Calculated properties

CuSc$_2$N in I4mm by r2SCAN → shear modulus 82 GPa, Young's modulus 205 GPa
AuMnTlO$_5$ in Pbam by r²SCAN+U → shear modulus 26 GPa, Young's modulus 72 GPa
Pt$_6$TaHf$_2$ in Cmcm by r2SCAN → shear modulus 73 GPa, Young's modulus 197 GPa
CsTaI6 in C2/c by r²SCAN+rVV10 → shear modulus 8 GPa, Young's modulus 21 GPa
delafossite AgLuO$_2$ by r2SCAN → shear modulus 34 GPa, Young's modulus 92 GPa
Ta2WB4 in Imm2 by PBEsol → shear modulus 217 GPa, Young's modulus 532 GPa
Co2Ga2TiO8 in C2/m by r²SCAN+U → shear modulus 94 GPa, Young's modulus 240 GPa
Mg$_2$Ba$_3$As$_2$F$_4$ in I4/mmm by r2SCAN → shear modulus 29 GPa, Young's modulus 74 GPa
Al$_7$ScN$_8$ in Pm by r2SCAN → shear modulus 107 GPa, Young's modulus 272 GPa
IrAlSe$_3$ in Pnma by r²SCAN+rVV10 → shear modulus 21 GPa, Young's modulus 53 GPa
Sn$_2$Cs$_2$O$_3$ in I2$_1$3 by r²SCAN+rVV10 → shear modulus 14 GPa, Young's modulus 36 GPa
Mg$_3$GeSbN$_5$ in P2$_1$ by r²SCAN+rVV10 → shear modulus 72 GPa, Young's modulus 185 GPa
Sc$_6$NiMgO$_{12}$ in R$\bar{3}$ by r2SCAN → shear modulus 82 GPa, Young's modulus 213 GPa
Al$_3$MgGeN$_5$ in P2$_1$ by PBEsol → shear modulus 104 GPa, Young's modulus 262 GPa
Ba3CaMg5Bi6 in P31m by r2SCAN → shear modulus 22 GPa, Young's modulus 54 GPa